DFT results

formula	symmetry	functional	incompressibility [GPa]
Ti2ZrCo3	P4/mmm	LDA	197
Ti4IrAu	P4/mmm, no. 123	SevenNet-0 (machine-learned potential)	159
BaAl2Sn2O8	P-3, no. 147	SevenNet-l3i5 (machine-learned potential)	67
BeCd6Te7	R3, no. 146	PET-OMAD-S (machine-learned potential)	42